First-principles data

Task: estimate the r2SCAN+rVV10 result for interstitial O near the interface of amorphous SiO2 on monolayer MoS2 (0.1 Å into the monolayer MoS2 from interface 1, bonded to 1 S at charge 0, bonded to 1 S at charge -2, Fermi level at the VBM of monolayer MoS2, against O2 molecules) (remark: one site in one model; a charge may be bound only by the small cell; not checked against measurements).
Answer: defect formation energy E<sub>f</sub> for q = -1 1.15 eV

Q: What does r2SCAN meta-GGA give for an oxygen vacancy close to the interface between nitrided SiO<sub>2</sub> and Si(001) (a-SiO<sub>2</sub>, 4.0 Å from interface 1, 2-Si-bonded site, E<sub>F</sub> at Si VBM, chemical potential from the O<sub>2</sub> molecule) (remark: one site in one model; not checked against measurements)?
A: The defect formation energy E<sub>f</sub> for q = +2 is 7.85 eV, the defect formation energy E<sub>f</sub> for q = +1 is 7.60 eV and the defect formation energy E<sub>f</sub> for q = 0 is 5.67 eV.